At the r2SCAN meta-GGA level, dehydroxylated pyrophyllite (Al2Si4O11) [P-1] shows an average ion-clamped dielectric constant of 2.40, an isotropic average of the static dielectric tensor of 4.8, a mean energy ⟨ħω⟩ of the polar phonon modes of 91 meV and an average phonon energy ⟨ħω⟩ of 69 meV.
At the r2SCAN meta-GGA level, Lu2Cu2O5 [Pna21] shows an average on-site force constant of Lu of 227 N/m, an average on-site force constant of Cu of 209 N/m and an average on-site force constant of O of 183 N/m.
At the r²SCAN+U and HSE06 level, Y3MnO7 [C2221, orthorhombic] shows a high-frequency dielectric constant ε_∞ of 5.13, an ε_ionic of 13.0, a refraction index of 2.27, an optical anisotropy Δn of 0.265, an electronic zero-frequency reflectivity R(0) of 0.150 and an α_e of 19.2 Å³ per formula unit.
According to r²SCAN with spin–orbit coupling, electrons in Sr3MgSb2O9 [P-3m1] has a thermopower S with 1e+18 carriers/cm³ at 300 K of -340 μV/K, a thermopower S with 1e+19 carriers/cm³ at 300 K of -157 μV/K and a thermopower S with 1e+20 carriers/cm³ at 300 K of -44 μV/K.
At the HSE06 with spin–orbit coupling level, holes in CaTiO3 [Imma] shows a thermopower S with 1e+18 carriers/cm³ at 300 K of 640 μV/K, a thermopower S with 1e+19 carriers/cm³ at 300 K of 442 μV/K, a thermopower S with 1e+20 carriers/cm³ at 300 K of 247 μV/K and a thermopower S with 1e+21 carriers/cm³ at 300 K of 84 μV/K.
According to r²SCAN with spin–orbit coupling, holes in CaYAgSe3 [P21/m] (remark: The undoped crystal's own electrons and holes change the coefficient by 10 μV/K or more up to 10¹⁸ per cm³ at 900 K, and the second set's often at heavier doping and lower temperature too. Those values hang on the gap, and on giving electrons and holes the same relaxation time. r2SCAN usually makes a gap too narrow. HSE06 gives these bands a gap of 1.52 eV) has a thermopower S with 1e+18 carriers/cm³ at 300 K of 532 μV/K, a thermopower S with 1e+19 carriers/cm³ at 300 K of 336 μV/K, a thermopower S with 1e+20 carriers/cm³ at 300 K of 154 μV/K and a thermopower S with 1e+21 carriers/cm³ at 300 K of 18 μV/K.
According to r2SCAN meta-GGA, InCrO4F [C2/m, monoclinic] (remark: has imaginary modes) has a wavenumber of the most imaginary phonon mode of -39 cm⁻¹, a max. phonon frequency of 1045 cm⁻¹ and a highest long-wavelength LO phonon frequency ω_LO of 1044 cm⁻¹.
According to r²SCAN+rVV10, AuSb2F12 [P-1] (remark: without LO-TO splitting) has a highest-frequency Γ mode without LO–TO splitting of 699 cm⁻¹.
At the HSE06 with spin–orbit coupling level, AgIn3P2Te2 [P-4m2, tetragonal] shows an undoped conductivity σ divided by scattering time τ at 300 K of 5.8e-06 ×10¹⁸ per Ω m s, an undoped conductivity σ divided by scattering time τ at 600 K of 0.0076 ×10¹⁸ per Ω m s and an undoped conductivity σ divided by scattering time τ at 900 K of 0.12 ×10¹⁸ per Ω m s.
According to r²SCAN with spin–orbit coupling, electrons in KPrPdO3 [C2/m] (remark: The undoped crystal's own electrons and holes change the coefficient by 10 μV/K or more up to 10¹⁸ per cm³ at 600 K and up to 10¹⁹ at 900 K, and the second set's often at heavier doping and lower temperature too. Those values hang on the gap, and on giving electrons and holes the same relaxation time. r2SCAN usually makes a gap too narrow. In the DFT code and without spin-orbit coupling, HSE06 gives these bands a gap of 2.33 eV) has a thermopower S with 1e+18 carriers/cm³ at 600 K of -656 μV/K, a thermopower S with 1e+19 carriers/cm³ at 600 K of -475 μV/K, a thermopower S with 1e+20 carriers/cm³ at 600 K of -278 μV/K and a thermopower S with 1e+21 carriers/cm³ at 600 K of -92 μV/K.
According to r²SCAN+rVV10, TlAgThSe3 [Cmcm, orthorhombic] has a max. phonon frequency of 198 cm⁻¹, a highest long-wavelength LO phonon frequency ω_LO of 198 cm⁻¹, an average phonon wavenumber of 103 cm⁻¹, a first-moment Debye temperature of 198 K, a largest gap in the vibrational density of states (VDOS) of 17 cm⁻¹ and a zero-point energy of 19.2 meV atom⁻¹.
According to HSE06 hybrid DFT, Ba2ZnSi2O7 [C2/c, monoclinic] has a high-frequency dielectric constant ε_∞ of 2.88, a refraction index of 1.70, an optical anisotropy Δn of 0.023, an electronic zero-frequency reflectivity R(0) of 0.067 and an α_e of 16.4 Å³ per formula unit.
At the r2SCAN meta-GGA level, epsilon-zinc(II) hydroxide (remark: signs depend on the cell's orientation) shows a piezoelectric polarisation per unit strain, e14 of 0.01 C/m2, a piezoelectric polarisation per unit strain, e25 of 0.00 C/m2 and a piezoelectric polarisation per unit strain, e36 of 0.11 C/m2.
At the r2SCAN meta-GGA level, o-MAX ScMo2AlC2 shows a Drude plasma frequency of 2.8 eV, an RMS Fermi speed of 0.27 ×10⁶ m/s, a DOS at E_F summed over both spin channels of 0.52 per eV per atom, an Eliashberg coupling constant λ of 0.61, a transport electron-phonon coupling constant of 0.65 and a phonon energy at which the cumulative transport electron-phonon coupling reaches half its total of 22 meV.
According to r2SCAN meta-GGA, yttrium orthoscandate (YScO3) [R-3, rhombohedral] has a one-dimensional r.m.s. amplitude of vibration of yttrium atoms at 0 K of 0.035 angstrom, a one-dimensional r.m.s. amplitude of vibration of scandium atoms at 0 K of 0.040 angstrom and a one-dimensional r.m.s. amplitude of vibration of oxygen atoms at 0 K of 0.055 angstrom.
At the r²SCAN with spin–orbit coupling level, electron carriers in Ga3BN4 [Cm, monoclinic] shows a thermopower S with 1e+18 carriers/cm³ at 900 K of -474 μV/K, a thermopower S with 1e+19 carriers/cm³ at 900 K of -280 μV/K and a thermopower S with 1e+20 carriers/cm³ at 900 K of -114 μV/K.